## ordered Ta₀.₅Nb₀.₅Ni (P4/mmm)
rSCAN results
DOS within ~0.2 eV of EF: 0.945 states/eV per atom
avg. Fermi velocity vF: 3.972 10⁵ m/s

## ordered CaHf₀.₅Zr₀.₅Sb₀.₅P₁.₅ (Pm), (001) in-plane biaxial strain of -0.5%
PBEsol results
DOS within ~0.2 eV of EF: 0.201 states/eV per atom
strain-induced change in total energy: 0.454 meV atom⁻¹
average in-plane stress (tensile positive): -0.634 GPa

## NiRh₅ (P4/mmm)
PBEsol+SOC results
DOS within ~0.2 eV of EF: 1.454 states/eV per atom

## ZnPdLa₂ (Amm2)
HSEsol results
DOS within ~0.2 eV of EF: 0.885 states/eV per atom
avg. Fermi velocity vF: 2.701 10⁵ m/s

## SnAgCu (P4/nmm)
BEEF-vdW results
DOS within ~0.2 eV of EF: 0.401 states/eV per atom

## Sn₂Sc₂Y₂N (I4/mmm)
HISS results
DOS within ~0.2 eV of EF: 0.696 states/eV per atom

## Nb₂V (I4/mmm), in the VMo₂ lattice
HSE06 results
DOS within ~0.2 eV of EF: 1.147 states/eV per atom
avg. Fermi velocity vF: 5.098 10⁵ m/s

## AlVNb₂N₂ (Imm2)
HISS results
remark: doubtful: the average over energy may be far from the value at the Fermi level itself, and can even change the other way
DOS within ~0.2 eV of EF: 0.384 states/eV per atom

## InRh₂Li (Fm-3m)
TM results
DOS within ~0.2 eV of EF: 0.727 states/eV per atom
avg. Fermi velocity vF: 5.076 10⁵ m/s

## HfTe2 (P63mc), at 3 GPa
r2SCAN results
DOS within ~0.2 eV of EF: 0.245 states/eV per atom

## Zn₂AgRu (P4/mmm), in the RuCuZn₂ lattice
LDA results
DOS within ~0.2 eV of EF: 0.343 states/eV per atom

## Co₅Nb (Cmmm), in the NbIr₅ lattice
LDA results
DOS within ~0.2 eV of EF: 1.441 states/eV per atom
spin polarisation in the vicinity of the Fermi level: -62.92 %
largest local spin magnetic moment μ_spin: 1.554 μB

## PtSi₃C₃Sn (Pm)
LDA results
DOS within ~0.2 eV of EF: 0.206 states/eV per atom

## AlTiHf₂C₄ (Pmmm)
vdW-DF-C09 results
DOS within ~0.2 eV of EF: 0.326 states/eV per atom

## epsilon-dititanium nitride, +1.5% strain applied along the [110] axis
BLYP results
DOS within ~0.2 eV of EF: 0.508 states/eV per atom

## Cu₂AgAsTe₄ (I-42m)
MS0 results
DOS within ~0.2 eV of EF: 0.222 states/eV per atom

## SnSc₃O (Pm-3m), in the La₃SnO lattice
SCAN results
DOS within ~0.2 eV of EF: 1.616 states/eV per atom

## B2 cobalt aluminide, (111) in-plane biaxial strain of +3%
r2SCAN results
DOS within ~0.2 eV of EF: 0.450 states/eV per atom
avg. Fermi velocity vF: 2.901 10⁵ m/s
strain-induced change in total energy: 27.47 meV atom⁻¹
average in-plane stress (tensile positive): 12.38 GPa

## CuAgLaSc (F-43m)
LDA results
DOS within ~0.2 eV of EF: 0.971 states/eV per atom

## Ti₂NSb (R3m)
vdW-DF3-opt1 results
DOS within ~0.2 eV of EF: 0.508 states/eV per atom
avg. Fermi velocity vF: 4.511 10⁵ m/s

## rock-salt tantalum monoxide, in the TaC lattice
MS2 results
DOS within ~0.2 eV of EF: 0.625 states/eV per atom
avg. Fermi velocity vF: 8.242 10⁵ m/s

## Sn3Si7 (I-4m2), on the lattice of Ge3Si7
r2SCAN results
DOS within ~0.2 eV of EF: 0.136 states/eV per atom

## SnCuSr (P6₃/mmc), in the SrCuGe lattice
PBEsol results
DOS within ~0.2 eV of EF: 0.676 states/eV per atom

## RuMoZr₂ (Fm-3m)
r2SCAN+rVV10+SOC results
DOS within ~0.2 eV of EF: 1.034 states/eV per atom
avg. Fermi velocity vF: 4.592 10⁵ m/s